We ran PBEsol on Co$_2$Pt$_3$Ni$_3$ (space group Pm) and found that its magnetization M is 0.9 Bohr magnetons per atom. When TiIn$_2$AlO$_6$ (space group R3) (-1% biaxial strain parallel to (0001)) is calculated with r²SCAN-L, the magnetization M is 0.1 Bohr magnetons per atom. We ran r²SCAN+rVV10 on CrTlOCl4 (space group C2) (on the lattice of MoTlOCl4) and found that its magnetization M is 0.1 Bohr magnetons per atom. We ran LDA on C$_{36}$H$_{22}$Br$_3$N$_{10}$ (space group P$\bar{1}$) (at a pressure of 0.5 GPa) and found that its magnetization M is 0.0 Bohr magnetons per atom. We ran PBEsol on MnB$_4$ (space group Pnnm) (uniaxial [100] strain of +1.5%) and found that its magnetization M is 0.1 Bohr magnetons per atom. We ran WC on Ti$_2$Ta$_2$AgCu$_5$ (space group P4mm) and found that its magnetization M is 0.0 Bohr magnetons per atom. When Cr$_2$FeGaN (space group P4/mmm) is calculated with PBEsol, the magnetization M is 0.3 Bohr magnetons per atom. We ran revTPSS on VO (space group F$\bar{4}$3m) (remark: not the ground state) and found that its magnetization M is 1.1 Bohr magnetons per atom.